## triclinic Nb₇Hf₂C₆ (#1)
r2SCAN results
remark: doubtful: it includes the strain energy of another functional's geometry
energy of mixing from Hf3C2 and Nb3C2 in the R-3m structure: -26.61 meV/atom